Li3Nb7O19 (No. 176) / r²SCAN / principal component of the electric field gradient at the lithium site: -0.51 ×10²¹ V/m² / quadrupole asymmetry parameter for lithium: 0.39 / absolute value of eQV_zz/h at the lithium nucleus: 0.494 MHz / highest ν_NQR(Li): 0.253 MHz
Ca2NiSi3 (No. 69) / r²SCAN / principal component of the electric field gradient at the nickel site: 4.08 ×10²¹ V/m² / quadrupole asymmetry parameter for nickel: 0.21 / absolute value of eQV_zz/h at the nickel nucleus: 16.0 MHz / highest ν_NQR(Ni): 8.05 MHz